the reaction cyclo[CCHCHCHCH]* → cyclo[CCCHCHCH]* + H* on Mo(110)
functional: r2SCAN+rVV10//rev-vdW-DF2
remark: not checked against measurements
reaction energy at infinite separation of the adsorbed species: -0.61 eV

the reaction CH2C(CH2)CHO* → CH2C(CH2)CO* + H* on Ru(0001)
functional: optB88-vdW//rev-vdW-DF2
remark: not checked against measurements
reaction energy at infinite separation of the adsorbed species: -0.09 eV

CpTiCl3* + AlH(CH₃)₂* → CpTiCl2* + AlH(CH₃)₂Cl* on the Al-terminated γ-TiAl(110) surface
functional: rev-vdW-DF2
remark: this method puts whole depositions too far uphill; a bond is so stretched that an adsorbate may be little more than its pieces
reaction energy at infinite separation of the adsorbed species: -0.98 eV

splitting of surface-bound CH₃O into surface-bound HCHO and one hydrogen adatom on the silicon/titanium-terminated (131) face of C54 TiSi₂ (a-axis shortest, c-axis longest)
functional: optB88-vdW//rev-vdW-DF2
remark: not checked against measurements
reaction energy at infinite separation of the adsorbed species: 0.47 eV